Ga₂AlP₂Sb in #119 by HSE06@PBE → theoretical band gap 1.1 eV